DFT results

formula & space group & functional & colour CIELAB (L*) & colour CIELAB (a*) & colour CIELAB (b*) & colour CIELAB (C*) \\
\hline
orthorhombic YSc$_3$Pt$_2$ intermetallic & Pmc2$_1$ & r²SCAN & 75 & 1 & 9 & 9 \\
tetragonal BaMg$_2$ZnIn intermetallic & I4mm & r²SCAN & 82 & 0.00 & 5 & 5 \\
trigonal BaSrAu$_2$Ga$_2$ intermetallic & P-3m1 & r²SCAN & 81 & 0.00 & 3 & 3 \\
orthorhombic LaY$_2$Au$_6$ intermetallic & Immm & r²SCAN & 73 & 5 & 2 & 6 \\
hexagonal niobium nickel germanide NbNi$_6$Ge & P-6m2 & r²SCAN & 83 & 1 & 1 & 1 \\
tetragonal ZrRh$_3$Al$_2$ intermetallic & P4/mmm & r²SCAN & 78 & -1 & 8 & 8 \\
monoclinic barium gold antimonide Ba$_2$AuSb$_2$ & C2/m & r2SCAN+rVV10 & 71 & 1 & 0.00 & 1 \\
orthorhombic Li$_2$Ba$_2$Cd intermetallic & Immm & r²SCAN & 80 & 0.00 & 6 & 6 \\
rhombohedral Y$_3$Ni$_2$Al$_7$ intermetallic & R-3m & r²SCAN & 78 & 0.00 & -1 & 1 \\
orthorhombic CaAuInAl intermetallic & Amm2 & r²SCAN & 80 & 2 & -3 & 4 \\
La2MgIr3Sb4 & P-4m2 & r²SCAN & 70 & 1 & -2 & 2 \\
orthorhombic BaCa$_2$Zn$_4$ intermetallic & Immm & r²SCAN & 87 & 0.00 & 6 & 6 \\